Computed values

Within DFT (r2SCAN), YAlO<sub>3</sub> (Imma) (remark: doubtful) is found to have a hole mass (harmonic mean over directions) of 1.005 m_e. Within DFT-PBE, Ba<sub>2</sub>ZrSnO<sub>6</sub> (P4/mmm) (+2.4% (001) biaxial strain) (remark: doubtful) is found to have a hole mass (harmonic mean over directions) of 1.260 m_e and an energy relative to the unstrained cell of 14.83 meV/atom. Within TPSS, Ba<sub>2</sub>SnTiO<sub>6</sub> (P4/mmm) (-2% (001) biaxial strain) is found to have a hole mass (harmonic mean over directions) of 1.329 m_e. orthorhombic ZnSiN2 (Pna21) (-1% uniaxial strain along [001]) was studied in DFT (LDA), where its hole mass (harmonic mean over directions) equals 1.143 m_e, its energy relative to the unstrained cell equals 1.445 meV/atom and its uniaxial stress, positive in tension equals -4.165 GPa. Within rSCAN, a 2D form of SnCdS<sub>2</sub> is found to have a hole mass (harmonic mean over directions) of 0.600 m_e. Within DFT-PBEsol, Mg<sub>2</sub>TiGeO<sub>6</sub> (R3) (at p = 5 GPa) is found to have a hole mass (harmonic mean over directions) of 1.531 m_e. ScYAlN<sub>3</sub> (I4mm) was studied in DFT-PBEsol (remark: doubtful: the gap is so narrow that the bands may be inverted), where its hole mass (harmonic mean over directions) equals 0.385 m_e. TiO<sub>2</sub> (Fd-3m) (+1.2% (001) biaxial strain) was studied in LAK (remark: doubtful), where its hole mass (harmonic mean over directions) equals 1.367 m_e. Measurements on unstrained TiO2 (anatase, I41/amd) find a hole mass of 0.8 m_e. Within GLLB-SC, GaB<sub>3</sub>N<sub>2</sub>P<sub>2</sub> (P3m1) is found to have a hole mass (harmonic mean over directions) of 0.120 m_e. WMo<sub>3</sub>O<sub>12</sub> (Pm) was studied in vdW-DF-cx, where its hole mass (harmonic mean over directions) equals 1.716 m_e. Within DFT-PBEsol, In<sub>5</sub>ScN<sub>6</sub> (P31m) (keeping the In<sub>5</sub>AlN<sub>6</sub> lattice) (remark: doubtful) is found to have a hole mass (harmonic mean over directions) of 0.381 m_e. Within rev-vdW-DF2, ZrS2 (Pca21) (+1.5% uniaxial strain along [100], other dimensions held) is found to have a hole mass (harmonic mean over directions) of 0.357 m_e. Al<sub>7</sub>P<sub>3</sub>As<sub>4</sub> (C2) ((001)-plane biaxial strain: +2%, cell clamped out of plane) was studied in DFT-PBE, where its hole mass (harmonic mean over directions) equals 0.269 m_e, its energy relative to the unstrained cell equals 9.216 meV/atom and its mean in-plane stress, positive in tension equals 3.224 GPa. spinel CoGa<sub>2</sub>O<sub>4</sub> (uniaxially strained by +2% along [110]) was studied in TASK (remark: doubtful: the result may have an error that comes from the set-up or the analysis), where its hole mass (harmonic mean over directions) equals 3.835 m_e. zircon-type ScPO<sub>4</sub> (I4<sub>1</sub>/amd) (uniaxially strained by -1.5% along [110]) was studied in DFT-PBEsol, where its hole mass (harmonic mean over directions) equals 2.393 m_e, its energy relative to the unstrained cell equals 0.892 meV/atom and its uniaxial stress, positive in tension equals -1.700 GPa. YTaCl8 (P2) was studied in DFT-PBEsol (remark: doubtful), where its hole mass (harmonic mean over directions) equals 2.466 m_e. Within GLLB-SC, GeSi<sub>3</sub>O<sub>8</sub> (Cmmm) (+0.8% (001) biaxial strain) is found to have a hole mass (harmonic mean over directions) of 1.413 m_e. InAl4P5 (R3m) (-3% uniaxial strain along [0001]) was studied in SCAN, where its hole mass (harmonic mean over directions) equals 0.408 m_e, its energy relative to the unstrained cell equals 9.341 meV/atom and its uniaxial stress, positive in tension equals -4.551 GPa. ZnCdTe2 (P3m1) (-2.25% uniaxial strain along [11-20], other dimensions held) was studied in DFT-PBE, where its hole mass (harmonic mean over directions) equals 0.226 m_e, its energy relative to the unstrained cell equals 3.570 meV/atom and its uniaxial stress, positive in tension equals -1.413 GPa. NiZnO<sub>2</sub> (P1) was studied in DFT-PBE (remark: doubtful: the gap is so narrow that the bands may be inverted), where its hole mass (harmonic mean over directions) equals 0.485 m_e. Ge<sub>3</sub>SiO<sub>8</sub> (C2) (+2% (001) biaxial strain) was studied in DFT-PBEsol, where its hole mass (harmonic mean over directions) equals 2.815 m_e, its energy relative to the unstrained cell equals 1.263 meV/atom and its mean in-plane stress, positive in tension equals 0.891 GPa. Within DFT-PBE, NaBiTe2 (R3m) is found to have a hole mass (harmonic mean over directions) of 0.292 m_e. Within optB88-vdW, MoSeTe (P-6m2) is found to have a hole mass (harmonic mean over directions) of 1.082 m_e. KSr2AsBr2 (P-6m2) was studied in SCAN, where its hole mass (harmonic mean over directions) equals 0.856 m_e. Within DFT-PBEsol, Ga<sub>3</sub>P<sub>2</sub>As (Cc) ((001)-plane biaxial strain: -3%, cell clamped out of plane) is found to have a hole mass (harmonic mean over directions) of 0.197 m_e, an energy relative to the unstrained cell of 26.22 meV/atom and a mean in-plane stress, positive in tension of -6.960 GPa. Hf<sub>3</sub>Ti<sub>3</sub>N<sub>4</sub>O<sub>6</sub> (Cm) (+2.4% (001) biaxial strain) was studied in DFT (r2SCAN), where its hole mass (harmonic mean over directions) equals 1.719 m_e and its mean in-plane stress, positive in tension equals 9.389 GPa. GeSi5 (Imm2) (+1.2% shear strain between [100] and [001]) was studied in GFN1-xTB (tight binding), where its hole mass (harmonic mean over directions) equals 0.286 m_e, its energy relative to the unstrained cell equals 0.544 meV/atom and its shear stress equals 0.649 GPa. Within DFT-PBEsol, InGa<sub>4</sub>AlN<sub>6</sub> (Cm) (+1% (010) biaxial strain) is found to have a hole mass (harmonic mean over directions) of 0.448 m_e, an energy relative to the unstrained cell of 2.542 meV/atom and a mean in-plane stress, positive in tension of 3.564 GPa. Within RPBE, Mg<sub>3</sub>InAlO<sub>6</sub> (R3m) (remark: doubtful) is found to have a hole mass (harmonic mean over directions) of 2.286 m_e. LiLaV<sub>2</sub>O<sub>7</sub> (I-4m2) was studied in DFT-PBEsol (remark: doubtful: the gap is so narrow that the bands may be inverted), where its hole mass (harmonic mean over directions) equals 1.335 m_e. Within PBE+D3(BJ), Ge3Si3N8 (C2) (+2.4% biaxial strain in the (010) plane) (remark: doubtful) is found to have a hole mass (harmonic mean over directions) of 1.429 m_e. KScTi<sub>2</sub>O<sub>6</sub> (Amm2) was studied in DFT-PBEsol, where its hole mass (harmonic mean over directions) equals 1.608 m_e.